Simulation summary

Crystal	Symmetry	Theory	Result
Bi10Te3	R-3m	r2SCAN+rVV10	imaginary part of the interband dielectric function at 3 eV 11; imaginary part of the interband dielectric function at 5 eV 2.9
Pb2SeS	R-3m	r2SCAN+rVV10	mean atoms-in-molecules (AIM) charge on Pb 1.00 e; mean atoms-in-molecules (AIM) charge on Se -0.95 e; mean atoms-in-molecules (AIM) charge on S -1.05 e